Calculated properties

compound	theory	remark	result
vanadium monoboride on top of SiGe(100)	r²SCAN with HSE06 band edges	this method failed its lab check	n-type Schottky barrier 0.60 eV; p-type Schottky barrier 0.44 eV
Ni2Si on Si(111), with segregated Mo	r²SCAN with HSE06 band edges	this method failed its lab check	n-type Schottky barrier 0.25 eV; p-type Schottky barrier 0.87 eV
Sc3RuC4 on top of c-BN(001)	r²SCAN with HSE06 band edges	this method failed its lab check	n-type Schottky barrier 3.02 eV; p-type Schottky barrier 2.76 eV
nickel antimonide on top of gallium arsenide (100)	r²SCAN with HSE06 band edges	this method failed a lab check: a barrier's change between two contacts on one III–V crystal; this method failed a lab check: a barrier's change between two nitrides or other such compounds on Si or Ge	n-type Schottky barrier 0.87 eV; p-type Schottky barrier 0.36 eV
gallium nitride channel with an a-Zn0.9Zr0.1O1.1 dielectric	r²SCAN with hybrid band edges	a learned potential made the glass; this method failed a lab check: barrier for electrons	conduction band offset (Zn0.9Zr0.1O1.1 relative to GaN) -0.466 eV
Im-3m Na(110) on P63/mmc InSe(0001)	r²SCAN+rVV10 with HSE06 band edges	this method failed a lab check: a barrier's change between two metals on one substrate	n-type Schottky barrier -0.40 eV; p-type Schottky barrier 1.52 eV
VGe2 on BP(001)	r²SCAN with HSE06 band edges	this method failed its lab check	n-type Schottky barrier 0.91 eV; p-type Schottky barrier 1.04 eV
vanadium diboride on top of germanium(100)	r²SCAN with HSE06 band edges	this method failed its lab check	n-type Schottky barrier 0.58 eV; p-type Schottky barrier 0.08 eV
1L h-BN contacted by tantalum(111)	r²SCAN+rVV10 with HSE06 band edges	-	n-type Schottky barrier 1.403 eV; p-type Schottky barrier 4.217 eV
titanium monoboride on top of InGaP2(110)	r²SCAN with HSE06 band edges	this method failed its lab check	n-type Schottky barrier 0.86 eV; p-type Schottky barrier 0.87 eV
palladium silicide (0001)/SrN2O6(111) interface	r²SCAN+rVV10 with HSE06 band edges	this method failed a lab check: a barrier's change between two metals on one substrate	n-type Schottky barrier 0.72 eV; p-type Schottky barrier 5.06 eV
Sc3Si5 on top of indium arsenide (110)	r²SCAN with HSE06 band edges	this method failed a lab check: a barrier's change between two contacts on one III–V crystal; this method failed a lab check: a barrier's change between two nitrides or other such compounds on Si or Ge	n-type Schottky barrier -0.41 eV; p-type Schottky barrier 0.66 eV
P63/mmc Hf(0001) on Pm-3m SrTiO3(100)	r²SCAN+rVV10 with HSE06 band edges	this method failed a lab check: a barrier's change between two metals on one substrate	n-type Schottky barrier 0.04 eV; p-type Schottky barrier 3.29 eV
ScNi on top of 3C-SiC(110)	r²SCAN with HSE06 band edges	this method failed its lab check	n-type Schottky barrier 0.31 eV; p-type Schottky barrier 1.91 eV
NbPd3 on AlGaN2(0001)	r²SCAN with HSE06 band edges	this method failed its lab check	n-type Schottky barrier 1.62 eV; p-type Schottky barrier 2.57 eV
MoIr on top of diamond(110)	r²SCAN with HSE06 band edges	this method failed its lab check	n-type Schottky barrier 4.22 eV; p-type Schottky barrier 1.08 eV
Au3Zn on top of zinc oxide (0001)	r²SCAN with HSE06 band edges	this method failed its lab check	n-type Schottky barrier -0.21 eV; p-type Schottky barrier 2.71 eV
Pd3Te2(110)/trigonal lanthanum oxide (0001) interface	r²SCAN+rVV10 with HSE06 band edges	this method failed a lab check: a barrier's change between two metals on one substrate	n-type Schottky barrier 2.93 eV; p-type Schottky barrier 2.35 eV
1L molybdenum diselenide contacted by tantalum carbide (100)	r²SCAN+rVV10 with HSE06 band edges	this method failed a lab check: a barrier's change between two contacts, against spectra	n-type Schottky barrier 0.309 eV; p-type Schottky barrier 1.496 eV
P6/mmm HfB2(10-11) on P42/nmc HfO2(100)	r²SCAN+rVV10 with HSE06 band edges	this method failed a lab check: a barrier's change between two metals on one substrate	n-type Schottky barrier 1.86 eV; p-type Schottky barrier 4.44 eV
monolayer PtSe2 on ZrSiSe	r²SCAN+rVV10 with HSE06 band edges	this method failed a lab check: a barrier's change between two contacts, against spectra	n-type Schottky barrier 0.921 eV; p-type Schottky barrier 0.821 eV
1L α-In2Se3 (tetrahedral indium down) contacted by Ta2Se	r²SCAN+rVV10 with HSE06 band edges	this method failed a lab check: a barrier's change between two contacts, against spectra	n-type Schottky barrier 0.119 eV; p-type Schottky barrier 1.418 eV
rhodium silicide on top of silicon(111), with Er segregated at the interface	r²SCAN with HSE06 band edges	this method failed its lab check; 4f levels left out	n-type Schottky barrier 0.34 eV; p-type Schottky barrier 0.78 eV
1L tungsten disulfide contacted by hafnium(10-10)	r²SCAN+rVV10 with HSE06 band edges	the sheet didn't stay whole; this method failed a lab check: a barrier's change between two contacts, against spectra	n-type Schottky barrier 1.221 eV; p-type Schottky barrier 0.845 eV